DFT results

α-cristobalite SiO<sub>2</sub>(101) with a single-silanol density of 4.9 nm⁻², band of the rock of CH2 bonded to C and N (mixed with the rock of CH3 bonded to C; the highest in wavenumber of 3 such; 2 modes per cell) at the reacting site after the step O-H* + Hf(NEt2)4 → O-Hf(NEt2)3* + HNEt2, 1.6 nm² cell
functional: r²SCAN+rVV10
remark: the product may have lower forms
participation of the named motion in the band: 42 %

monoclinic HfO<sub>2</sub>, interstitial O next to a Nb-on-Hf substitution, in its lowest form at each charge
functional: DD-r²SCAN
remark: not checked against measurements
relaxation volume in charge state -2 with the Fermi level at the valence band maximum: 3.0 Å^3
relaxation volume of the defect with charge -2, electron chemical potential at the CBM: 0.5 Å^3

Al(N(CH3)2)3 adsorbed on Al/Ni-terminated NiAl(110) precovered with 8.5 CO per nm², 1.64 nm² cell
functional: rev-vdW-DF2
remark: this method missed its lab check on clean surfaces; it binds differently on the clean surface
ΔE<sub>ads</sub> relative to the clean surface (positive = weaker adsorption): 1.91 eV

MeOH adsorbed on GaAs(110), with one OH on each top Ga and one H on each top As, coverage 0.74 per nm², intact
functional: r²SCAN+rVV10
remark: the surface is metastable, as it has a lower form
E<sub>def</sub>(surface): 0.07 eV
adsorbate deformation energy: 0.02 eV
adsorbate-slab interaction energy, excluding deformation energies: -0.86 eV
nonlocal dispersion contribution to the adsorption energy: -0.14 eV
change in zero-point energy upon adsorption: 0.05 eV
highest harmonic ν̃ of the adsorbate: 3268 cm-1

YMg<sub>2</sub>Cu<sub>9</sub> (P6<sub>3</sub>/mmc), r2SCAN structure
functional: r2SCAN meta-GGA
mean Fermi velocity v<sub>F</sub>: 5.76 ×10⁵ m/s

tetragonal (P42/nmc) ZrO2, clamped to the polar phase's (011) plane at -1% biaxial strain, in its own lowest orientation
functional: r²SCAN+rVV10
remark: this method missed its lab check
energy difference from the polar Pca2_1 film, E − E<sub>film</sub>(Pca2_1): 22.8 meV per formula unit

diamond cubic Si (Fd-3m), Ga on Si's site next to interstitial Cr, charge +1, spin 2, about Cs symmetry, nucleus: Si with 4 Si at 2.33 to 2.41 Å and 1 Cr at 2.54 Å, 2.54 Å from the atom with the most spin
functional: r²SCAN on HSE06 geometries
Voronoi spin population of the atom: 0.068 electrons

PH<sub>3</sub> adsorbed on Cl-terminated Ge(111), with one Cl on each top Ge atom, coverage 0.80 per nm², intact
functional: r²SCAN+rVV10
Q<sub>Bader</sub>(adsorbate), net: 0.01 e
E<sub>vac</sub>(after adsorption) − E<sub>vac</sub>(before adsorption): 0.00 eV

β-Ga<sub>2</sub>O<sub>3</sub>, N-on-O substitution next to a Cl-on-O substitution, charge +1, spin 1/2, on the O site with 3 Ga at a mean 1.91 Å and the O site with 3 Ga at a mean 1.87 Å, about C1 symmetry, nucleus: Ga with 1 N at 1.93 Å, 4 O at 1.93 to 2.12 Å and 1 Cl at 2.41 Å, 1.93 Å from the atom with the most spin
functional: HSE06 hybrid DFT
remark: the isotropic part lacks core polarization
gallium-69 contact hyperfine constant: -127 MHz
axial hyperfine coupling constant b of ⁶⁹Ga (with A∥ = a + 2b): 1.98 MHz

fourth transition state in the aqueous cleavage of the Ge-Ge bond of Ge(OH)2F-GeH3 (a cluster model of germanium) by HF2⁻, 3 further explicit waters, etchant at 1 mol/L, associative path; at this point: H transfer
functional: ωB97M-V/SMD//B3LYP-D4
charge of the central Ge in Knizia's intrinsic atomic orbital scheme: 1.87 e
IAO partial charge of the leaving germanium atom: -0.20 e

amorphous ternary oxide containing gallium and zinc in a mole ratio of 1 to 1, O atom (bonded to 1 Ga and 3 Zn; 3.04 Å from the defect) at an O vacancy (charge 0; the missing O was bonded to 1 Ga and 2 Zn; nearest metals Zn at 1.4 Å, Ga at 1.7 Å, Zn at 1.9 Å, Ga at 3.1 Å and Ga at 3.4 Å)
functional: LAK on r²SCAN geometries
remark: such values missed their lab check; a learned potential made the glass
oxygen-17 quadrupolar coupling C_Q: 2.76 MHz

oxygen vacancy near the a-SiO<sub>2</sub>/a-InGaZnO<sub>4</sub> interface (model 2), 1.8 Å into the amorphous SiO2 from interface 1, total charge 0, reaction: among the atoms of Si-Si + H2S, a step that breaks In-O, In-O, In-O, Zn-O, O-H and Si-S and forms In-O, In-O, In-O, In-S, Zn-S, Zn-O and Si-H
functional: RPBE
remark: one path at one site in one model; may include a change elsewhere in the stack; only one step of a longer route, starting from an intermediate; not checked against measurements
final-state energy relative to the isolated neutral site and gas-phase H<sub>2</sub>S: -1.29 eV

OH-terminated α-Al<sub>2</sub>O<sub>3</sub>(0001) with 15.3 bridging OH nm⁻², band of the torsion of OH bonded to Mo (mixed with the bend of OH bonded to two Al; antisymmetric Al-O stretch of OH bonded to two Al; one mode per cell) at the reacting site after the step O-MoF5* + H2O → O-MoF4(OH)* + HF (earlier: MoF6 binds at O-H and loses F as HF), 1.4 nm² cell
functional: DFT (PBEsol)
remark: such values missed their lab check in r2SCAN+rVV10; the product may have lower forms; less sure, as it couples to atoms that were held
vibrational frequency in the harmonic approximation: 541 cm-1

gas-phase dissociation Cu(acac)(py)⁻ → Cu(py)⁻ (as loosely held pieces) + acac, acac: acetylacetonato, py: pyridine
functional: ωB97M-V//ωB97X-D3(BJ)
remark: not checked against measurements
dissociation energy at 0 K: 3.66 eV

(2,4-dimethylpentadienyl)(ethylcyclopentadienyl)ruthenium adsorbed on bare RuAl(110), coverage 1.00 per nm², intact
functional: r²SCAN+rVV10
remark: partly dissociated, with a bond stretched by over 18%
maximum change in Ru–C bond length upon adsorption: 1.841 angstrom
maximum change in C–H bond length upon adsorption: 0.116 angstrom

the gas-phase ligand exchange Ru(C2H5)Cp(CO)2 + TiCl4 → RuCpCl(CO)2 + Ti(C2H5)Cl3
functional: transition-state theory with Eckart tunneling on ωB97M-V//ωB97X-D3(BJ)
remark: not checked against measurements
log10 k<sub>HPL</sub> at 100 °C (k in cm³/molecule/s): -32.2
log10 k<sub>HPL</sub> at 200 °C (k in cm³/molecule/s): -28.7
log10 k<sub>HPL</sub> at 300 °C (k in cm³/molecule/s): -26.3
log10 k<sub>HPL</sub> at 400 °C (k in cm³/molecule/s): -24.6

sphalerite (ZnS), P at an interstitial site
functional: DD-RSH-CAM
remark: a lower state may be missing; a further charge may be stable; this method missed its lab check
highest thermodynamically stable charge state: 3 e
lowest charge state that is stable: -1 e

rhombohedral LaAlO<sub>3</sub>, O monovacancy next to a Hf-on-Al substitution, in its lowest form at each charge
functional: DD-r²SCAN
remark: rough, as the host's stress is far from linear; the supercell may bias an open shell's anisotropy; not checked against measurements
dE_f/dε for biaxial strain in the (001) plane, tension positive, q = 0: -266 meV/%
dE_f/dε for uniaxial stress ∥ [100] (ε > 0 in tension, q = 0, min. over orientations): -102 meV/%
rate of change of the formation energy with uniaxial-stress tensile strain along [100], q = 0, highest value over orientations: -15 meV/%

amorphous ternary oxide containing indium and gallium in a mole ratio of 2 to 1, O atom (bonded to 3 In; 2.91 Å from the defect) at two interstitial H from a split H2 (charge 0; as one H on metal and a hydroxyl; the metals nearest to either H are In at 1.7 Å, Ga at 2.5 Å, In at 2.7 Å, In at 2.8 Å and In at 3.0 Å)
functional: LAK on r²SCAN geometries
remark: such values missed their lab check; a learned potential made the glass
oxygen-17 quadrupolar coupling C_Q: 4.76 MHz

amorphous Ta3N5, one Ar atom
functional: transition-state theory on r²SCAN on r²SCAN+rVV10 geometries
remark: not checked against measurements; a learned potential made the glass; uncertain by an order of magnitude or more; a real film may be far more permeable; in some cells a lower path may be missing, or what the saddle joins is unconfirmed, or the barrier is only a lower bound for its path
decadic logarithm of the gas permeability coefficient in mol/(m s Pa), low-concentration limit, 25 °C, median of 5 model cells: -117.2
decadic logarithm of the gas permeability coefficient in mol/(m s Pa), low-concentration limit, 200 °C, median of 5 model cells: -79.2
decadic logarithm of the gas permeability coefficient in mol/(m s Pa), low-concentration limit, 400 °C, median of 5 model cells: -60.0

reaction C2H6* → 2 CH3* on Al/Cu-terminated θ-CuAl2(101)
functional: rev-vdW-DF2
remark: this method missed its lab check
E<sub>a</sub> from the adsorbed reactant: 2.43 eV
transition-state energy referenced to the vapour-phase reactant: 2.22 eV

gaseous ScCp2H⁺, doublet, rearranged, cation of: bis(cyclopentadienyl)hydridoscandium
functional: ωB97X-D3(BJ)
stockholder (Hirshfeld) charge on Sc: 0.55 e
Hirshfeld spin on Sc: 0.43

H<sub>2</sub>/Rh(111) precovered with hfac at a density of 1.9 nm⁻², 1.57 nm² cell, hfac: hexafluoroacetylacetonate
functional: optB88-vdW//rev-vdW-DF2
remark: the same calculation in rev-vdW-DF2 missed its lab check on clean surfaces
adsorption energy, with more negative values meaning stronger binding: -0.37 eV

ordered Sc<sub>0.125</sub>Al<sub>0.875</sub>N (Cm), Bi-on-Sc substitution, an ordered alloy, with the pure elements as reservoirs
functional: rev-vdW-DF2 with HSE06 band edges
remark: not checked against measurements
midgap formation energy: 7.22 eV
favoured charge state with the Fermi energy at the middle of the band gap: 1 e